DFT results

When Sb migration by the interstitial mechanism in MoSi2 (I4/mmm) is calculated with RPBE on r2SCAN geometries (remark: not checked against measurements; may not be converged with the cell's size), the solution energy at the highest saddle (against bulk Sb) is 9.98 eV.

We ran PBEsol on r2SCAN geometries on interstitial Ga diffusion in hexagonal TaN (P-62m) (remark: not checked against measurements; may not be converged with the cell's size) and found that its solution energy at the highest saddle (against bulk Ga) is 10.65 eV.

We ran PBEsol on r2SCAN geometries on Zn migration by the interstitial mechanism in Nb (Im-3m) (remark: not checked against measurements) and found that its solution energy at the highest saddle (against bulk Zn) is 3.32 eV.